Crystal; Space group; System; Theory; Remark; Result
tetragonal V3Rh2; #139; -; WC; -; D(E) averaged from about 0.2 eV below to about 0.2 eV above EF 1.164 states/eV per atom
hexagonal Ni2SnSb(11-20) slab; #187; t_film = 9.8 Å; r2SCAN+rVV10; -; D(E) averaged from about 0.2 eV below to about 0.2 eV above EF 0.585 states/eV per atom
TlHBr2; I4/mcm; -; PBEsol; -; "direction-averaged hole mass mh (harmonic mean) 0.514 m_e; VRH shear modulus G 7.13 GPa; E_VRH 18.89 GPa; elastic stiffness constant C11 30.96 GPa; elastic stiffness constant C12 18.79 GPa"
rhombohedral SrNi2TeO6; #146; neutral Te vacancy (V_{Te}), 40 atoms/cell; PBEsol+DMFT; doubtful: a label or description may not fit the structure that was computed; "largest long-lived d-shell local moment in the paramagnetic state 1.835 μB; highest instantaneous on-site magnetic moment of the d electrons 1.883 μB"
trigonal TaNbC(11-20) slab; #156; t_film = 6.2 Å; optB86b-vdW; doubtful: it includes the strain energy of another functional's geometry; γ_surf 3.67 J/m^2
tetragonal Sr3PbSb2O; #107; -; PBEsol; -; "direction-averaged hole mass mh (harmonic mean) 0.204 m_e; enthalpy of mixing ΔH_mix from the I4mm end members Sr4Sb2O and Pb4Sb2O -64.09 meV/atom"
rhombohedral YNi4GaAl2(10-10) slab; #166; t_film = 4.6 Å; r2SCAN; -; calculated band-gap energy 0.00 eV
tetragonal ordered BaAg2Sn0.5Ge1.5; #115; neutral Ge interstitial (Ge_{i}), 30 atoms/cell; rev-vdW-DF2; -; D(E) averaged from about 0.4 eV below to about 0.4 eV above EF 0.399 states/eV per atom
Sb4S3Se3; P21/m; neutral Sb vacancy (next to 5 S and 1 Se), 40-atom cell, from the pure elements; r2SCAN+rVV10; doubtful: it includes the strain energy of another functional's geometry; formation energy 2.90 eV
rhombohedral PtAuAg2; #166; -; PBEsol; without LO-TO splitting; top zone-centre optical mode 181 1/cm
InGa3P2As2; P3m1; neutral Ga-on-In antisite, 32-atom cell; r2SCAN; -; "average outward movement of the atoms coordinating the defect site -0.124 Å; maximum host-atom displacement Δr_max 0.154 Å"
CaZrSi2O7; C2; -; MACE-MPA-0 (machine-learned potential); -; ΔHf -3.23 eV per atom
monoclinic Pd8CuIn2(1 0 0) slab; #12; t_film = 6.7 Å; r2SCAN; -; calculated band-gap energy 0.00 eV
tetragonal ordered K0.5Na0.5TlCl4; #82; -; PBEsol; -; "VRH shear modulus G 4.72 GPa; E_VRH 12.84 GPa; ω_max(Γ) of the simulation cell 273.1 1/cm; enthalpy of mixing ΔH_mix from the I41/a end members KTlCl4 and NaTlCl4 5.107 meV/atom; Poisson's ratio (Voigt–Reuss–Hill average) 0.360; longitudinal sound speed in the polycrystalline material 2.410 km s⁻¹"
tetragonal TiRu3Al2; #123; neutral Al-on-Ru antisite (Al_{Ru}) (next to 8 Al), 24 atoms/cell; HSE06; -; D(E) averaged from about 0.4 eV below to about 0.4 eV above EF 0.272 states/eV per atom
rhombohedral ordered Cd0.6Hg0.4S0.4Te0.6(11-20) slab; #160; t_film = 4.4 Å; r2SCAN; -; calculated minimum direct band gap 1.958 eV
orthorhombic Hf2CrN3; #71; -; r2SCAN; -; "cell parameter a 3.127 Å; length of lattice vector b 4.481 Å; lattice constant c 9.359 Å; mass density 11.42 g/cc; average nearest-neighbor distance 2.173 Å; shortest interatomic distance 2.170 Å"
monoclinic Sr2CuP2O8; #12; -; r2SCAN; not the ground state; maximum site-projected spin moment 0.700 μB
triclinic InSn5O3F3Br3; #1; near configuration; HSE06; doubtful: it includes the strain energy of another functional's geometry; pair interaction energy (negative = attractive) -0.779 eV
monoclinic HfTaSn2S8; #12; Ge substitutional on Sn (Ge_{Sn}), 1 out of 4; rVV10; -; D(E) averaged from about 0.4 eV below to about 0.4 eV above EF 0.264 states/eV per atom
La2Cu2O5; Pbam; Cd substituting for Cu, 1 in 8; LDA; doubtful: it includes the strain energy of another functional's geometry; substitution energy 0.61 eV
rhombohedral ScInO3; #148; Cl substitutional on O (Cl_{O}), 16.7% Cl doping; HSE06; -; calculated HOMO-LUMO gap 0.000 eV
cubic RhPdNiAl(1 1 0) slab; #216; t_film = 6.3 Å; PBEsol+SOC; -; work function 4.94 eV
ScAgZnAl; F-43m; -; r2SCAN+D3(BJ); -; D(E) averaged from about 0.4 eV below to about 0.4 eV above EF 0.291 states/eV per atom